At the N12 level, NiHf2Si3 (space group Fmmm, no. 69) shows a density of states within about 0.4 eV of the Fermi level of 0.264 states/eV per atom.
At the HSE level, a Ba-on-Sc substitution in rock-salt ScS (1 in 16) shows a density of states within about 0.4 eV of the Fermi level of 0.436 states/eV per atom.
At the HSE level, the (11-20) surface of BaLaNi2As2 (space group P-3m1) (6.2 Å film) shows a theoretical band gap of 0.0 eV.
According to HISS, Ag5HfMg4 (space group P4/mmm, no. 123) has a density of states within about 0.2 eV of the Fermi level of 0.357 states/eV per atom.
At the r²SCAN level, a freestanding sheet of ScHCl (space group R-3m, no. 166) (3 layers) shows a work function of 3.7 eV.
At the GGA-PBEsol level, a thin (100)-oriented layer of Rh8V (about 8 Å thick ({110} on the underlying cubic axes), with Ir for the outermost Rh) shows a theoretical band gap of 0.0 eV.
According to vdW-DF2, a neutral Mg vacancy in Mg2Au4AgAl (space group R-3m) (32-atom cell, from the pure elements) (remark: doubtful: it includes the strain energy of another functional's geometry) has a formation energy of 0.6 eV.
At the MS-PBEl level, a S-on-N substitution in AuSr6N (space group C2/m, no. 12) (1 in 4) shows a density of states within about 0.4 eV of the Fermi level of 0.771 states/eV per atom.
According to r²SCAN, a neutral O monovacancy (next to 2 Pd and 1 Sb) in Pd3SbO8 (space group R-3m, no. 166) (24-atom cell) (remark: doubtful: the average over energy may be far from the value at the Fermi level itself, and can even change the other way) has a density of states within about 0.4 eV of the Fermi level of 0.272 states/eV per atom.
According to SevenNet-0 (machine-learned potential), a Ta-on-vanadium substitution (site 2 of 4) in V8Nb3Zr (space group P3m1, no. 156) (1 in 24) has a substitution energy of 0.3 eV.
According to N12, ordered Cd0.8Hg0.2O (space group I4/m, no. 87) has a theoretical band gap of 0.0 eV.
According to r2SCAN+SOC, a Li-on-Ge substitution in Hf2Ge (space group I4/mcm, no. 140) (1 in 8) has a density of states within about 0.4 eV of the Fermi level of 0.550 states/eV per atom.
According to TASK, the (100) face of Hg2CdSTe2 (space group Cmc21, no. 36) (13.3 Å film) has an electron affinity of 4.0 eV.
According to HSEsol, a freestanding sheet of ordered In0.5Ga0.5Te (space group P3m1, no. 156) (1 layer) (remark: doubtful: this k-mesh is coarse for a metal) has an electron affinity of 3.8 eV.
According to HSE, a Cd-on-Ag substitution (site 1 of 2) in wurtzite-kesterite ZnAg2SiS4 (1 in 8) has a theoretical widest gap near the Fermi level of 2.389 eV and a theoretical gap between filled and empty levels of 0.000 eV. When undoped ZnAg2SiS4 (monoclinic, Pc) is measured, the band gap is 3.28 eV (direct).
According to HISS, VMgO3 (space group Cmcm, no. 63) (remark: doubtful) has a theoretical widest gap near the Fermi level of 5.393 eV.
According to GGA-PBEsol, Mn2CoGa (space group F-43m) (remark: doubtful) has a density of states within about 0.4 eV of the Fermi level of 0.524 states/eV per atom, a spin polarisation near the Fermi level of 56.02 % and a largest spin moment on one atom of 2.584 μB.
According to r²SCAN, Hf substituting for La in LaPd2Sb2 (space group Cmme) (1 in 6) has a lattice constant a of 6.526 Å, a lattice constant b of 6.555 Å, a lattice constant c of 10.72 Å, a mean distance from the doped site to its 18 nearest neighbours of 3.620 Å and a change in volume per atom of -0.208 %.
At the SevenNet-0 (machine-learned potential) level, Ni substituting for Ir (site 1 of 2) in Y2Ir4RhB4 (space group Fmmm) (1 in 12) shows a substitution energy of 0.2 eV.
At the GGA-PBEsol level, the (001) face of Cu3Ti-type SnCu3 (4.8 Å film) shows a surface energy of 0.9 J/m².
At the PET-OMat-S+D3(BJ) (machine-learned potential) level, a Br-on-S substitution in MoSTe (space group Pnma, no. 62) (1 in 8) shows a substitution energy of 1.1 eV.
At the r²SCAN level, the (10-11) face of Bi4AuPd2 (space group R-3m, no. 166) (7.8 Å film) shows a surface energy of 0.4 J/m².
At the TASK level, a Ga-on-Ni substitution (site 2 of 2) in WNiO4 (space group C2/m, no. 12) (1 in 4) shows a net spin moment of the cell of 5.001 μB and a largest spin moment on one atom of 1.612 μB.
According to r²SCAN, ordered Cd0.6Zn0.4Se0.2Te0.1S0.7 (space group Pm, no. 6) (remark: doubtful: it includes the strain energy of another functional's geometry) has a formation energy of -0.8 eV per atom.